Within LDA, the point defect Br_Te (next to 3 Mn) in MnBi2Te4 (R-3m, rhombohedral) (1 in 16) (remark: doubtful: the moment doesn't fit the electron count, so bands are partly filled on this k-mesh) is found to have a total spin magnetic moment of the cell of 19.53 Bohr magnetons and a largest local magnetic moment (spin contribution) of 4.084 Bohr magnetons.